Calculated properties

Ba2ScTaO6 [Pmm2] (-1.5% uniaxial strain along [100]) was studied in DFT-PBE (remark: doubtful), where its mean electron effective mass equals 0.67 m_e.
Within DFT-r2SCAN, YAl2N3 [C2/c] is found to have a mean electron effective mass of 0.43 m_e.
ordered Hf0.5Zr0.5O2 [P21/m] (uniaxial strain ε = -0.5% along [100]) was studied in DFT (LDA), where its mean electron effective mass equals 0.79 m_e.
o-hafnium oxide [Pca21] (-1% equibiaxial strain in (001)) was studied in DFT-PBE, where its mean electron effective mass equals 2.08 m_e.
ordered YSc0.5In0.25Ga0.25N2 [Cm] (-3.6% equibiaxial strain in (001)) was studied in DFT-r2SCAN, where its mean electron effective mass equals 0.31 m_e.
Within DFT (LDA), ordered Hf0.5Zr0.25Ti0.25S2 [P-42m] (remark: doubtful) is found to have a mean electron effective mass of 0.22 m_e.
In2Ga3AlP6 [Cm] (+0.8% biaxial strain in the (100) plane) was studied in DFT-PBEsol, where its mean electron effective mass equals 0.15 m_e.
Within DFT-PBE, ordered Li4Si0.5Ge0.5O4 [Amm2] (uniaxial strain ε = +1% along [010]) is found to have a mean electron effective mass of 0.65 m_e.
Within GFN1-xTB (tight binding), ZrSi5N8 [R-3m] (remark: doubtful) is found to have a mean electron effective mass of 2.59 m_e.
Within DFT (LDA), 1T-hafnium disulfide [P-3m1] (uniaxial strain ε = -2% along [1-100]) is found to have a mean electron effective mass of 0.46 m_e.
Within PBE+D3(BJ), elpasolite dipotassium sodium hexafluoroaluminate (+1% equibiaxial strain in (111)) is found to have a mean electron effective mass of 0.54 m_e.
LiYPCl [R3m] (+1.5% equibiaxial strain in (0001)) was studied in r2SCAN+rVV10, where its mean electron effective mass equals 0.84 m_e.